DFT results

| Compound | System | Method | net Bader charge of the adsorbate [e] | Change in surface work function after adsorption [eV] | Highest harmonic vibrational frequency of the adsorbate [cm-1] |
|---|---|---|---|---|---|
| atomic Cl adsorbed on Ru/Si-terminated CsCl-type RuSi(110) precovered with 7.2 Cl per nm² | surface cell area 0.97 nm² | rev-vdW-DF2 | -0.55 | 0.21 | 254 |